formula  symmetry  case  theory  remark  result
4H-carborundum  P6_3mc  pair made of carbon-site boron and a carbon monovacancy, in its lowest form at each charge  DFT-HSE06  not checked against measurements  change in defect formation energy at -1.5% volumetric strain under hydrostatic deformation, charge state 0 65 meV; change in defect formation energy at +1.5% volumetric strain under hydrostatic deformation, charge state 0 -76 meV; E_form(ε_biax = -2%) − E_form(ε_biax = 0), (001) plane, q = 0 -59 meV; E_form(ε_biax = +2%) − E_form(ε_biax = 0), (001) plane, q = 0 -211 meV; E_form(ε = -1%) − E_form(ε = 0), uniaxial σ ∥ [100], q = 0, lowest-energy orientation -69 meV; E_form(ε = +1%) − E_form(ε = 0), uniaxial σ ∥ [100], q = 0, lowest-energy orientation -74 meV
monoclinic hafnium dioxide  P2_1/c  pair made of hafnium-site magnesium and the hydrogen interstitial, in its lowest form at each charge  DFT-HSE06  the pair may not be bound; not checked against measurements  hydrostatic strain-induced shift in formation energy for charge state q = -3 at ΔV/V = -1.5%, with EF at the valence band maximum 156 meV; hydrostatic strain-induced shift in formation energy for charge state q = -3 at ΔV/V = +1.5%, with EF at the valence band maximum -103 meV; formation energy at +2% (001) biaxial strain relative to the unstrained crystal, charge state -3, Fermi level at the valence band maximum -331 meV; change in defect formation energy at -1% strain under uniaxial stress along [100], charge state -3, Fermi level at the VBM 184 meV; change in defect formation energy at +1% strain under uniaxial stress along [100], charge state -3, Fermi level at the VBM -176 meV
wurtzite aluminium nitride  -  aluminum-site scandium, in its lowest form at each charge  DFT-HSE06  not checked against measurements  change in defect formation energy at -1.5% volumetric strain under hydrostatic deformation, charge state 0 140 meV; change in defect formation energy at +1.5% volumetric strain under hydrostatic deformation, charge state 0 -136 meV; E_form(ε_biax = -2%) − E_form(ε_biax = 0), (001) plane, q = 0 349 meV; E_form(ε_biax = +2%) − E_form(ε_biax = 0), (001) plane, q = 0 -367 meV; strain-induced shift in formation energy for charge state q = 0, uniaxial stress along [100], ε = -1% 62 meV; strain-induced shift in formation energy for charge state q = 0, uniaxial stress along [100], ε = +1% -66 meV
c-elemental silicon  -  pair made of an aluminum substitutional and an aluminum substitutional, in its lowest form at each charge  DFT-HSE06  -  change in defect formation energy at -1.5% volumetric strain under hydrostatic deformation, charge state 0 113 meV; change in defect formation energy at +1.5% volumetric strain under hydrostatic deformation, charge state 0 -114 meV; ΔEf at -2% biaxial strain in the (001) plane, lowest-energy defect orientation, q = 0 112 meV; ΔEf at +2% biaxial strain in the (001) plane, lowest-energy defect orientation, q = 0 -239 meV; E_form(ε = -1%) − E_form(ε = 0), uniaxial σ ∥ [110], q = 0, lowest-energy orientation -17 meV; E_form(ε = +1%) − E_form(ε = 0), uniaxial σ ∥ [110], q = 0, lowest-energy orientation -89 meV
α-Al2O3  R-3c  interstitial H next to interstitial O, in its lowest form at each charge  DFT-HSE06  not checked against measurements  hydrostatic strain-induced shift in formation energy for charge state q = -1 at ΔV/V = -1.5%, with EF at the valence band maximum 306 meV; hydrostatic strain-induced shift in formation energy for charge state q = -1 at ΔV/V = +1.5%, with EF at the valence band maximum -304 meV; formation energy at -2% (001) biaxial strain relative to the unstrained crystal, charge state -1, Fermi level at the valence band maximum 454 meV; formation energy at +2% (001) biaxial strain relative to the unstrained crystal, charge state -1, Fermi level at the valence band maximum -696 meV; ΔE_form (-1% strain, uniaxial stress ∥ [100], q = -1, EF at VBM, most stable orientation) 34 meV; ΔE_form (+1% strain, uniaxial stress ∥ [100], q = -1, EF at VBM, most stable orientation) -215 meV
monoclinic ZrO2  P21/c  N on O's site, in its lowest form at each charge  DFT-HSE06  the supercell may bias an open shell's anisotropy; not checked against measurements  hydrostatic strain-induced shift in formation energy for charge state q = +4 at ΔV/V = -1.5%, with EF at the valence band maximum 169 meV; hydrostatic strain-induced shift in formation energy for charge state q = +4 at ΔV/V = +1.5%, with EF at the valence band maximum -196 meV; formation energy at -2% (001) biaxial strain relative to the unstrained crystal, charge state +4, Fermi level at the valence band maximum -294 meV; formation energy at +2% (001) biaxial strain relative to the unstrained crystal, charge state +4, Fermi level at the valence band maximum -94 meV; change in defect formation energy at -1% strain under uniaxial stress along [100], charge state +4, Fermi level at the VBM -4 meV; change in defect formation energy at +1% strain under uniaxial stress along [100], charge state +4, Fermi level at the VBM 0 meV
monoclinic hafnium zirconate (HfZrO4)  Pc  hafnium-site iron, an ordered alloy, in its lowest form at each charge  DFT-HSE06  the supercell may bias an open shell's anisotropy; a doubtful electronic state; not checked against measurements  hydrostatic strain-induced shift in formation energy for charge state q = -2 at ΔV/V = -1.5%, with EF at the valence band maximum 75 meV; hydrostatic strain-induced shift in formation energy for charge state q = -2 at ΔV/V = +1.5%, with EF at the valence band maximum -73 meV; formation energy at -2% (001) biaxial strain relative to the unstrained crystal, charge state -2, Fermi level at the valence band maximum 28 meV; formation energy at +2% (001) biaxial strain relative to the unstrained crystal, charge state -2, Fermi level at the valence band maximum -98 meV; change in defect formation energy at -1% strain under uniaxial stress along [100], charge state -2, Fermi level at the VBM -34 meV; change in defect formation energy at +1% strain under uniaxial stress along [100], charge state -2, Fermi level at the VBM 25 meV
monoclinic gallia  -  gallium-site nickel, in its lowest form at each charge  DFT-HSE06  the supercell may bias an open shell's anisotropy; not checked against measurements  change in defect formation energy at -1.5% volumetric strain under hydrostatic deformation, charge state 0 -44 meV; change in defect formation energy at +1.5% volumetric strain under hydrostatic deformation, charge state 0 41 meV; E_form(ε_biax = -2%) − E_form(ε_biax = 0), (001) plane, q = 0 -100 meV; E_form(ε_biax = +2%) − E_form(ε_biax = 0), (001) plane, q = 0 83 meV; strain-induced shift in formation energy for charge state q = 0, uniaxial stress along [100], ε = -1% -36 meV; strain-induced shift in formation energy for charge state q = 0, uniaxial stress along [100], ε = +1% 31 meV
monoclinic indium gallium zinc oxide (InGaZnO4)  P2/m  pair made of zinc-site aluminum and oxygen-site nitrogen, with its cations ordered, in its lowest form at each charge  DFT-HSE06  not checked against measurements  change in defect formation energy at -1.5% volumetric strain under hydrostatic deformation, charge state 0 -72 meV; change in defect formation energy at +1.5% volumetric strain under hydrostatic deformation, charge state 0 72 meV; E_form(ε_biax = -2%) − E_form(ε_biax = 0), (001) plane, q = 0 -119 meV; E_form(ε_biax = +2%) − E_form(ε_biax = 0), (001) plane, q = 0 141 meV; strain-induced shift in formation energy for charge state q = 0, uniaxial stress along [100], ε = -1% -25 meV; strain-induced shift in formation energy for charge state q = 0, uniaxial stress along [100], ε = +1% 26 meV